* amorphous InGaZnO4 quenched at 270 K/ps, O atom (bonded to 1 In, 1 Ga and 1 Zn; 1.98 Å from the defect) at interstitial H (charge +1; as a hydroxyl; nearest metals Zn at 2.3 Å, In at 2.5 Å, Zn at 2.8 Å, In at 2.9 Å and Zn at 3.1 Å): r2SCAN meta-GGA (remark: not checked against measurements; a learned potential made the glass; without the cell's charged background, about 0.2 eV higher per unit of positive charge; with the core hole its sign may differ) initial-state O 1s binding-energy shift (relative to its element's mean in the defect-free film) 0.45 eV, initial-state O 1s binding-energy shift (relative to the same atom without the defect) 0.29 eV